Computed values

Calculations on a polycrystalline CsCl-type RuAl interconnect line with no liner (2:1 depth:width trench, 295 K, diffuse surface scattering, grain length = wire width) with r2SCAN + a Boltzmann-Landauer line model (remark: not checked against measurements; some of the line model's inputs missed their lab checks; the grain boundaries' resistance may not be converged; a grain boundary is taken without spin, though a magnetic state lies lower; another form of a grain boundary would change it) yield a resistivity added by grain-boundary scattering (10 nm wide trench) of 14.9 μΩ cm and a resistivity added by grain-boundary scattering (20 nm wide trench) of 7.46 μΩ cm.